According to ωB97M-V//ωB97X-D3(BJ), gaseous Nb(NMe2)⁻ (anion of: (dimethylamido)niobium) has a ground-state spin multiplicity of 4. According to ωB97M-V//ωB97X-D3(BJ), gaseous IrMeCl2⁻ (anion of: dichloro(methyl)iridium) has a ground-state spin multiplicity of 2. According to ωB97M-V//PBE0-D3(BJ), gaseous [MoCp(CO)3]2 has a ground-state spin multiplicity of 1. According to ωB97M-V//ωB97X-D3(BJ), gaseous WO(OMe) (name: methoxooxotungsten) has a ground-state spin multiplicity of 4. According to ωB97M-V//ωB97X-D3(BJ), gaseous NbFCl3⁻ (anion of: trichlorofluoroniobium) has a ground-state spin multiplicity of 3. According to ωB97M-V//ωB97X-D3(BJ), gaseous MnBr(CO) (name: bromo(carbonyl)manganese) has a ground-state spin multiplicity of 5. At the ωB97M-V//PBE0-D3(BJ) level, gaseous Ru(thd)2(CO)2 (thd: 2,2,6,6-tetramethyl-3,5-heptanedionato) shows a ground-state spin multiplicity of 1. According to ωB97M-V//ωB97X-D3(BJ), gaseous OPh⁻ (anion of: phenoxyl radical) has a ground-state spin multiplicity of 1. According to ωB97M-V//ωB97X-D3(BJ), gaseous Ni(MeCp)⁻ (anion of: (methylcyclopentadienyl)nickel) (remark: a ground state's spin is unsure) has a ground-state spin multiplicity of 3. According to ωB97M-V//PBE0-D3(BJ), gaseous MoOF3 has a ground-state spin multiplicity of 2. According to ωB97M-V//ωB97X-D3(BJ), gaseous Mo(cod)⁺ (cation of: (1,5-cyclooctadiene)molybdenum) (remark: a ground state's spin is unsure) has a ground-state spin multiplicity of 4. According to ωB97M-V//ωB97X-D3(BJ), gaseous CoCl2(PH3) (name: dichloro(phosphine)cobalt) has a ground-state spin multiplicity of 4. At the ωB97M-V//ωB97X-D3(BJ) level, gaseous CoO (name: cobalt monoxide) shows a ground-state spin multiplicity of 4. According to ωB97M-V//ωB97X-D3(BJ), gaseous SiH3 has a ground-state spin multiplicity of 2. According to ωB97M-V//ωB97X-D3(BJ), gaseous N(OH) (name: hydroxonitrogen) has a ground-state spin multiplicity of 3. At the ωB97M-V//ωB97X-D3(BJ) level, gaseous TiCp (name: (cyclopentadienyl)titanium) (remark: a ground state's spin is unsure) shows a ground-state spin multiplicity of 4. At the ωB97M-V//ωB97X-D3(BJ) level, gaseous Ru(NH2)2⁻ (anion of: diamidoruthenium) (remark: a structure keeps a stray imaginary mode) shows a ground-state spin multiplicity of 4. According to ωB97M-V//ωB97X-D3(BJ), gaseous TaCl(OEt)⁻ (anion of: chloro(ethoxo)tantalum) (remark: a ground state's spin is unsure) has a ground-state spin multiplicity of 3. At the ωB97M-V//PBE0-D3(BJ) level, gaseous PH2 shows a ground-state spin multiplicity of 2. According to ωB97M-V//ωB97X-D3(BJ), gaseous IrCl3⁺ (cation of: iridium trichloride) (remark: a ground state's spin is unsure) has a ground-state spin multiplicity of 2. At the ωB97M-V//ωB97X-D3(BJ) level, gaseous Y(SH)2⁻ (anion of: bis(sulfanyl)yttrium) shows a ground-state spin multiplicity of 1. According to ωB97M-V//ωB97X-D3(BJ), gaseous Co(EtCp)⁻ (anion of: (ethylcyclopentadienyl)cobalt) has a ground-state spin multiplicity of 4. At the ωB97M-V//ωB97X-D3(BJ) level, gaseous FeI2(CO)2⁻ (anion of: dicarbonyldiiodoiron) shows a ground-state spin multiplicity of 4. At the ωB97M-V//PBE0-D3(BJ) level, gaseous AlH2 shows a ground-state spin multiplicity of 2.